According to r2SCAN meta-GGA, Ga_Sn in RbSnBi in P63mc, no. 186 (1 in 8) has a substitution energy of 0.5 eV. At the MACE-MPA-0 (machine-learned potential) level, Fe5Rh in C2/m shows a lowest optical phonon at the zone centre (negative if imaginary) of 138.9 cm⁻¹. According to MACE-MPA-0+D3(BJ) (machine-learned potential), MgAg2SiS4 in I-42m, no. 121 has an elastic constant C44 of 14.35 GPa, a Poisson's ratio (Hill average) of 0.408, a longitudinal speed of sound in a polycrystal of 4.555 km/s, a transverse speed of sound in a polycrystal of 1.793 km/s and an elastic Debye temperature of 218.0 K. At the optB86b-vdW level, a 2D form of Zr2SSeTe2 in Pm, no. 6 (4 layers) shows a density of states within about 0.2 eV of the Fermi level of 0.189 states/eV per atom. According to r2SCAN meta-GGA, neutral Tl_Cl (site 1 of 2) in AgCuTl2Cl6 in I4/mmm, no. 139 (30-atom cell) has a mean outward shift of the defect site's first shell of neighbours of 0.288 Å and a largest shift of a host atom of 0.387 Å. According to r2SCAN meta-GGA, neutral V_Mg in LiMgBN2 in I-4m2, no. 119 (45-atom cell) has a mean outward shift of the defect site's first shell of neighbours of 0.193 Å and a largest shift of a host atom of 0.224 Å. According to vdW-DF, a 2D form of Nb2IrS6 in C2/m, no. 12 (2 layers) has a density of states within about 0.2 eV of the Fermi level of 0.172 states/eV per atom. At the r2SCAN meta-GGA level, the (100) surface of LiFeO3 in Pnna (4.8 Å film) (remark: not the ground state) shows an ionization energy of 7.0 eV.